First-principles data

With r2SCAN, we obtain for U₂Ru₃Ga [No. 166] a formation energy of -0.39 eV/atom.
With r2SCAN, we obtain for LaPtSn [P-62m] a formation energy of -1.16 eV/atom.
With r2SCAN+rVV10, we obtain for LiAuAs₂Te₄ [No. 12] a formation energy of -0.20 eV/atom.
With r2SCAN+D4, we obtain for Y₂GeBr₂ [No. 166] a formation energy of -1.70 eV/atom.
Calculations on K₄Sn₂₃ [No. 217] (spin-unpolarized) with r2SCAN+rVV10 yield a formation energy of -0.11 eV/atom.
Calculations on K₅Ti₃O₆F₅ [No. 4] with r2SCAN+rVV10 yield a formation energy of -3.14 eV/atom.
Calculations on KCaF₃ [No. 63] with r2SCAN yield a formation energy of -3.69 eV/atom.
With r2SCAN+rVV10, we obtain for K₂MgGeSe₄ [No. 121] a formation energy of -1.14 eV/atom.
With r2SCAN+rVV10, we obtain for K3NbWO7 [Pnnm] a formation energy of -2.55 eV/atom.
Calculations on Ca3GeN [Pm-3m] with r2SCAN+rVV10 yield a formation energy of -0.90 eV/atom.
With r2SCAN, we obtain for Zr₁₁NbSbTe₃ [No. 1] a formation energy of -0.54 eV/atom.
With r2SCAN, we obtain for KSnCl₃ [No. 161] a formation energy of -1.60 eV/atom.
With PBEsol, we obtain for Cs₂PdH₂ [No. 139] a formation energy of -0.25 eV/atom.
Calculations on NaMgCoH6 [F-43m] with r2SCAN yield a formation energy of -0.14 eV/atom.
With r2SCAN, we obtain for LiPt₂CuH [No. 123] a formation energy of -0.35 eV/atom.
With r2SCAN, we obtain for Ag₃CuS₂ [No. 59] a formation energy of -0.13 eV/atom.
Calculations on Cs₄K₂Pd₃C₆ [No. 157] with r2SCAN yield a formation energy of -0.04 eV/atom.
With HSE06, we obtain for SrMg₃O₄ [No. 121] a formation energy of -2.58 eV/atom.
Calculations on LuZrTc₄ [No. 186] with r2SCAN yield a formation energy of -0.32 eV/atom.
Calculations on BaCl4 [I41/amd] with r2SCAN+rVV10 yield a formation energy of -1.68 eV/atom.
With r2SCAN, we obtain for Ge₉N₈Se₂S₄ [No. 28] a formation energy of -0.20 eV/atom.
With r2SCAN+rVV10, we obtain for Hg₂InSe₃I [No. 1] a formation energy of -0.41 eV/atom.
Calculations on CaZnC₃ [No. 191] with PBEsol yield a formation energy of -0.17 eV/atom.
With r2SCAN+rVV10, we obtain for AgMgInTe3 [Cm] a formation energy of -0.54 eV/atom.
Calculations on YBiCI₂ [No. 156] with r2SCAN+D4 yield a formation energy of -0.46 eV/atom.
With PBEsol, we obtain for PtTiO₄ [No. 109] a formation energy of -1.83 eV/atom.
With r2SCAN, we obtain for Ra₂PdZrO₆ [No. 160] a formation energy of -2.56 eV/atom.
Calculations on Cs2Ge2Se5 [C2/c] with r2SCAN+rVV10 yield a formation energy of -0.84 eV/atom.
Calculations on CsVTeO₆ [No. 5] with r2SCAN yield a formation energy of -1.88 eV/atom.
Calculations on Na₃VO₄ [No. 31] with r2SCAN+rVV10 yield a formation energy of -2.36 eV/atom. Experimentally, Na3VO4 (phase not stated) has a formation enthalpy of -1756 kJ/mol (hexagonal).
Calculations on LiAgZnS₂ [No. 10] with r2SCAN+rVV10 yield a formation energy of -0.78 eV/atom.
With r2SCAN, we obtain for Li₃Ta₂VO₉ [No. 158] a formation energy of -2.77 eV/atom.